DFT results

CHCCH adsorbed on Si-terminated CoSi<sub>2</sub>(111) with 16.1 × 10¹⁴ atoms/cm² of predeposited Si, 1.12 nm² surface supercell; RPBE//rev-vdW-DF2 (remark: the same calculation in rev-vdW-DF2 missed its lab check on clean surfaces); formation energy relative to CH<sub>4</sub>(g) and H<sub>2</sub>(g): 5.24 eV; coverage-induced change in adsorption energy from the clean surface (positive if weaker): 0.12 eV
interstitial Cl in non-crystalline In-Ga oxide of metal ratio In:Ga = 2:1, site where the -1 charge state is a chloride anion, Cl coordinated to one Ga at 2.57 Å and two In at 2.77 and 2.95 Å, E<sub>F</sub> at the conduction band edge, with respect to 1/2 Cl<sub>2</sub>; r2SCAN (remark: a learned potential made the glass; not checked against measurements; one site in one model; includes a lasting rearrangement of the glass); defect formation energy E^f[X^q] for q = -1: -0.55 eV
a 5-layer stack of BN in Ab Ca Ab Ca Ac stacking, sites lettered from the bottom, anions in capitals; rev-vdW-DF2 (remark: not checked against measurements); lattice constant (fixed at the monolayer value): 2.509 angstrom; per-interface interlayer cohesive energy: 21.30 meV Å⁻²; change in electrostatic potential from the bottom vacuum to the top vacuum: -138.2 mV; OOP 2D polarization (positive when pointing up): -1.224 pC/m
Si, Ru<sub>i</sub>, charge +1, spin 1/2, about D2d symmetry, nucleus: Ru with 10 Si at 2.44 to 2.77 Å, part of the defect and with the most spin; PBEsol on HSE06 geometries (remark: not checked against measurements); quadrupolar coupling constant of ruthenium-101: -48.6 MHz
the gas-phase ion-pair formation e⁻ + MoH(CO) → Mo(CO)⁺ + H⁻ + e⁻; ωB97M-V//ωB97X-D3(BJ) (remark: not checked against measurements); thermodynamic threshold energy at 0 K: 8.29 eV
neutral O atom interacting with a neutral Sn atom in vacuum, energies in the center-of-mass system, collision at zero impact parameter, lowest state found; scalar-relativistic r2SCAN (remark: not checked against measurements); r<sub>min</sub> at 1000 eV: 0.4671 angstrom; r<sub>min</sub> at 3000 eV: 0.3014 angstrom
reaction Co(cyclo[CCHCHCHCH])(Cp)* → Co(Cp)* + cyclo[CCHCHCHCH]* on Al/Co-terminated CoAl(110); optB88-vdW//rev-vdW-DF2 (remark: this method puts whole depositions too far uphill); reaction energy for separately adsorbed reactants and products: 0.41 eV
gas-phase ligand exchange Ni(CH2CHCH2)Cp + AlCl3 → Ni(CH2CHCH2)Cl + AlCpCl2; PW6B95-D3(BJ)//ωB97X-D3(BJ) (remark: not checked against measurements); heat of reaction ΔH at 298 K: 88.5 kJ/mol
the reaction NbCp2* → Nb(Cp)* + (Cp)* on Si-terminated NbSi2(10-12); rev-vdW-DF2 (remark: this method puts whole depositions too far uphill); reaction energy for separately adsorbed reactants and products: -1.14 eV
Ru_2 on hydroxylated α-Al<sub>2</sub>O<sub>3</sub>(0001) (15.3 bridging OH nm⁻²), lowest total energy among the structures sampled, no cluster-surface reaction; HSE06+D3(BJ)//r2SCAN+rVV10 (remark: the same calculation in r2SCAN+rVV10 missed its lab check); E<sub>bind</sub> per atom, free-atom reference (positive = stable): 1.92 eV
α-cristobalite SiO<sub>2</sub>(101) slab with single (Q3) silanols at a coverage of 4.9 nm⁻², O atom (in C5H7HfO2; bonded to H and Hf; accepting an H bond from O, donating an H bond to O; one of 2 alike) of the adsorbed product of the step O-Hf(C5H5)(NMe2)(OH)* + H2O → O-Hf(C5H5)(OH)2* + HNMe2 (earlier: HfCp(NMe2)3 binds at O-H and loses NMe2 as HNMe2, then H2O replaces the grafted group's NMe2 with OH, releasing HNMe2), 0.61 nm⁻² coverage; HSE06 ΔSCF on r2SCAN+rVV10 geometries (remark: not checked against measurements; the product may have lower forms); O 1s XPS peak shift in binding energy, referenced to O with 2 bonded H neighbours in H<sub>2</sub>O vapour: -2.56 eV
scission of surface-bound CH<sub>2</sub>NH<sub>2</sub> into surface-bound CH<sub>2</sub> and NH<sub>2</sub> on Ru(10-15); RPBE//rev-vdW-DF2 (remark: not checked against measurements); reaction energy for separately adsorbed reactants and products: -0.54 eV
Mo(110)-(2×1) with 0.5 ML of O in threefold hollow sites, C atom (in CH3; bonded to 3 H, and to 2 Mo of the surface) of reacted InMe3 (split into CH3In (on Mo) and 2 × CH3 (on Mo)), 0.89 nm⁻² coverage; r2SCAN on r2SCAN+rVV10 geometries (remark: other products may be lower); C Bader charge (ground state): -0.44 e; Bader charge of C with the core hole (hole charge included): -1.26 e; Bader electrons gained by the adsorbate upon core-hole creation (overestimates the charge transfer): 0.66
Si(CH<sub>3</sub>)<sub>3</sub>(OC(CF<sub>3</sub>)(CHC(CF<sub>3</sub>)(O)))* → Si(CH<sub>3</sub>)<sub>2</sub>(OC(CF<sub>3</sub>)(CHC(CF<sub>3</sub>)(O)))* + CH<sub>3</sub>* on the Ir(111) surface; rev-vdW-DF2 (remark: not checked against measurements); reaction energy for separately adsorbed reactants and products: -0.79 eV
a 3-layer stack of MoSi2N4 in AbBcBbA BcCaCcB CbBaBbC stacking, sites lettered from the bottom, anions in capitals; rev-vdW-DF2 (remark: not checked against measurements); lattice constant (fixed at the monolayer value): 2.903 angstrom; per-interface interlayer cohesive energy: 24.17 meV Å⁻²; change in electrostatic potential from the bottom vacuum to the top vacuum: 136.3 mV; OOP 2D polarization (positive when pointing up): 1.207 pC/m
the reaction RhI2* → RhI* + I* on Al/Rh-terminated RhAl(110); r2SCAN+rVV10//rev-vdW-DF2 (remark: this method puts whole depositions too far uphill); reaction energy for separately adsorbed reactants and products: 0.28 eV
P substituting for Si at the Σ5 (210)[001] symmetric tilt grain boundary in fluorite NiSi2, most stable site, one solute atom per 1.30 nm²; r2SCAN; shortest P–Ni interatomic distance involving the solute: 2.26 angstrom; shortest P–Si interatomic distance involving the solute: 2.32 angstrom; Bader charge of the P solute: -1.25 e; Voronoi volume V<sub>V</sub> of solute P: 16.2 Å^3
aqueous-phase Si–H hydrolysis of SiHF<sub>2</sub>-H by H2O, associative reaction in pure water with 3 more waters included explicitly; DLPNO-CCSD(T)/CBS//B3LYP-D4 plus ωB97M-V/SMD solvation (remark: this method missed its lab check); Gibbs energy of activation at 25 °C taken as the largest increase from the reactants or any preceding minimum: 76.0 kJ/mol; log₁₀(k<sub>TST</sub>/s⁻¹) per bond (pure H₂O, 25 °C): -0.5
neutral Ca atom interacting with a neutral La atom in vacuum, spin-polarized (unrestricted), lowest state found; scalar-relativistic CCSD(T) (remark: unlike r2SCAN's); net number of unpaired spins at a separation of 0.4 Å: 3; net number of unpaired spins at a separation of 0.45 Å: 3; net number of unpaired spins at a separation of 2 Å: 1; net number of unpaired spins at a separation of 2.6 Å: 1
CH<sub>2</sub>CC(ads) on Cu(111); rev-vdW-DF2; q<sub>Bader</sub>(ads): -0.70 e; work-function difference between the surface with and without the adsorbate, one adsorbate per 0.9 nm²: -0.25 eV; highest unscaled harmonic adsorbate frequency ω<sub>max</sub>: 3071 cm⁻¹
ZrO<sub>2</sub> in Pca2<sub>1</sub>, Ir<sub>Zr</sub>; G0W0@r2SCAN + r2SCAN relaxation energies (remark: spin-orbit coupling matters here, and is left out; less sure for a partly filled d or f shell; the host's gap may be too narrow; not converged with the cell's size; not checked against measurements); (1-/0) acceptor level above the valence band: 2.64 eV; (3-/1-) transition level above the valence band: 4.01 eV
gas-phase reaction TiCp(OtBu)3 → TiCp(OH)(OtBu)2 + Me2C=CH2; PBE0-D3(BJ) (remark: not checked against measurements); enthalpy of activation, ΔH‡, at T = 298 K for one step: 225.7 kJ/mol; single-step entropy of activation, ΔS‡, at 298 K and 1 bar: 8 J/(mol K)
wurtzite-structure AlN containing 16.7 at.% beryllium and 16.7 at.% titanium relative to total cations, zero pressure, one Al<sub>32</sub>Be<sub>8</sub>Ti<sub>8</sub>N<sub>48</sub> SQS, single-domain state; r2SCAN+rVV10; clamped-ion piezoelectric coefficient e33: -0.60 C m⁻²; e33 − e33^(0), with e33^(0) the clamped-ion term: 2.91 C m⁻²; clamped-ion C33: 432 GPa
H-covered 4H-SiC(000-1), reaction SiH2(g) + H* → SiH3* (insertion in a surface bond) at a surface C atom, 0.98 nm² cell; transition-state theory on HSE06-D3(BJ)//r2SCAN+rVV10 (remark: not checked against measurements; a structure isn't fully relaxed); log10 of the rate in s⁻¹ per unoccupied site for gas-phase reactant at 1 Torr crossing the barrier at 1100 °C: 2.9; log10 of the rate in s⁻¹ per unoccupied site for gas-phase reactant at 1 Torr crossing the barrier at 1350 °C: 3.0; log10 of the rate in s⁻¹ per unoccupied site for gas-phase reactant at 1 Torr crossing the barrier at 1600 °C: 3.0